Simulation summary

crystal & symmetry & theory & result & experiment \\
\hline
Sr2CoCrO8 & P-1 & r²SCAN & crystallographic density D$_{x}$ 4.03 g/cm³; cohesive energy 4.89 eV/atom & - \\
TeO$_{2}$ & Ia$\bar{3}$ & r2SCAN+rVV10 & crystallographic density D$_{x}$ 5.76 g/cm³; decomposition energy ΔE$_{d}$ (compound minus competing phases) 71 meV atom⁻¹; cohesive energy 3.77 eV/atom & TeO2 (P41212): cohesive energy = 3.57 eV per atom (heats of formation); TeO2 (paratellurite, P43212): density = 6.018 g/cm³ (X-ray) \\
Ag$_{4}$Mg$_{8}$ZnAl$_{3}$Te$_{16}$ & P$\bar{4}$m2 & r²SCAN & crystallographic density D$_{x}$ 4.53 g/cm³; decomposition energy ΔE$_{d}$ (compound minus competing phases) 30 meV atom⁻¹; cohesive energy 3.01 eV/atom; DOS(E$_{F}$) 0.38 per eV per atom & - \\
Cs$_{3}$Ga$_{6}$Ge$_{7}$As$_{4}$ & F$\bar{4}$3m & r2SCAN+rVV10 & crystallographic density D$_{x}$ 5.52 g/cm³; decomposition energy ΔE$_{d}$ (compound minus competing phases) 49 meV atom⁻¹; cohesive energy 3.33 eV/atom; DOS(E$_{F}$) 0.10 per eV per atom & - \\
Li$_{6}$InN$_{3}$ & Cc & r²SCAN & crystallographic density D$_{x}$ 3.40 g/cm³; decomposition energy ΔE$_{d}$ (compound minus competing phases) 20 meV atom⁻¹; cohesive energy 3.05 eV/atom & - \\
monoclinic Ga$_{2}$Se$_{3}$ & - & r2SCAN+rVV10 & crystallographic density D$_{x}$ 5.07 g/cm³; decomposition energy ΔE$_{d}$ (compound minus competing phases) -24 meV atom⁻¹; cohesive energy 3.51 eV/atom & Ga2Se3 (phase not stated): cohesive energy = 3.37 eV per atom (heats of formation) \\
Ba$_{5}$W$_{4}$O$_{15}$ & P6$_{3}$/mmc & r²SCAN & crystallographic density D$_{x}$ 8.15 g/cm³; decomposition energy ΔE$_{d}$ (compound minus competing phases) 75 meV atom⁻¹; cohesive energy 6.29 eV/atom; DOS(E$_{F}$) 0.19 per eV per atom & - \\
ordered Ba$_{0.2}$Sr$_{0.8}$O & R$\bar{3}$m & r²SCAN & crystallographic density D$_{x}$ 5.30 g/cm³; decomposition energy ΔE$_{d}$ (compound minus competing phases) 30 meV atom⁻¹; cohesive energy 5.24 eV/atom & - \\
ZrPt$_{5}$Al & Cmmm & r²SCAN & crystallographic density D$_{x}$ 16.63 g/cm³; decomposition energy ΔE$_{d}$ (compound minus competing phases) 46 meV atom⁻¹; cohesive energy 6.36 eV/atom; DOS(E$_{F}$) 0.27 per eV per atom & - \\
garnet-type Dy$_{3}$Sc$_{2}$Ga$_{3}$O$_{12}$ & - & r²SCAN & crystallographic density D$_{x}$ 6.71 g/cm³; decomposition energy ΔE$_{d}$ (compound minus competing phases) -23 meV atom⁻¹ & - \\
AsTe2 & C2 & r2SCAN+rVV10 & crystallographic density D$_{x}$ 5.77 g/cm³; decomposition energy ΔE$_{d}$ (compound minus competing phases) 48 meV atom⁻¹; cohesive energy 2.63 eV/atom & - \\
YCo$_{4}$Si & P$\bar{6}$m2 & r²SCAN & crystallographic density D$_{x}$ 7.08 g/cm³; cohesive energy 4.90 eV/atom; DOS(E$_{F}$) 0.581 per eV per atom & - \\
LiLu$_{2}$Te$_{4}$ & R$\bar{3}$m & r2SCAN+rVV10 & crystallographic density D$_{x}$ 6.80 g/cm³; decomposition energy ΔE$_{d}$ (compound minus competing phases) 94 meV atom⁻¹; cohesive energy 4.24 eV/atom; DOS(E$_{F}$) 0.36 per eV per atom & - \\
Cu$_{3}$PtAl$_{4}$Te$_{8}$ & P$\bar{4}$ & r2SCAN+rVV10 & crystallographic density D$_{x}$ 5.78 g/cm³; decomposition energy ΔE$_{d}$ (compound minus competing phases) 119 meV atom⁻¹; cohesive energy 3.68 eV/atom; DOS(E$_{F}$) 0.46 per eV per atom & - \\
HfTa3C4 & Pm-3m & r²SCAN & crystallographic density D$_{x}$ 14.02 g/cm³; decomposition energy ΔE$_{d}$ (compound minus competing phases) 11 meV atom⁻¹; cohesive energy 8.39 eV/atom; DOS(E$_{F}$) 0.27 per eV per atom & - \\
Zr3P2SeI & R3m & r2SCAN+D4 & crystallographic density D$_{x}$ 5.64 g/cm³; decomposition energy ΔE$_{d}$ (compound minus competing phases) 57 meV atom⁻¹; DOS(E$_{F}$) 0.50 per eV per atom & - \\
Sc$_{3}$As$_{5}$O$_{12}$ & I$\bar{4}$3m & r²SCAN & crystallographic density D$_{x}$ 4.48 g/cm³; decomposition energy ΔE$_{d}$ (compound minus competing phases) 6 meV atom⁻¹; cohesive energy 5.26 eV/atom & - \\
Li3CuAl2O4F2 & P63/mmc & r²SCAN & crystallographic density D$_{x}$ 3.88 g/cm³; decomposition energy ΔE$_{d}$ (compound minus competing phases) 1 meV atom⁻¹; cohesive energy 5.21 eV/atom & - \\
CuGe6Te7 & R3 & r2SCAN+rVV10 & crystallographic density D$_{x}$ 6.15 g/cm³; decomposition energy ΔE$_{d}$ (compound minus competing phases) 59 meV atom⁻¹; cohesive energy 3.29 eV/atom; DOS(E$_{F}$) 0.37 per eV per atom & - \\
RbTl$_{3}$Sr$_{8}$BiNb$_{11}$O$_{40}$ & Pm & r2SCANh & crystallographic density D$_{x}$ 5.79 g/cm³; decomposition energy ΔE$_{d}$ (compound minus competing phases) 11 meV atom⁻¹ & - \\
Ba$_{24}$Zr$_{3}$TcO$_{31}$Cl & P4mm & r²SCAN & crystallographic density D$_{x}$ 5.57 g/cm³; decomposition energy ΔE$_{d}$ (compound minus competing phases) 82 meV atom⁻¹; cohesive energy 5.57 eV/atom & - \\
ThSn$_{2}$O$_{4}$ & I4/mmm & r2SCAN+rVV10 & crystallographic density D$_{x}$ 7.74 g/cm³; decomposition energy ΔE$_{d}$ (compound minus competing phases) 74 meV atom⁻¹; cohesive energy 6.11 eV/atom & - \\
NbO(AsO$_{4}$) & P4/n & r2SCAN+rVV10 & crystallographic density D$_{x}$ 4.79 g/cm³; decomposition energy ΔE$_{d}$ (compound minus competing phases) -53 meV atom⁻¹; cohesive energy 5.60 eV/atom & - \\
SrPdO3 & P63cm & r2SCAN+rVV10 & crystallographic density D$_{x}$ 6.01 g/cm³; decomposition energy ΔE$_{d}$ (compound minus competing phases) -13 meV atom⁻¹; cohesive energy 4.68 eV/atom & - \\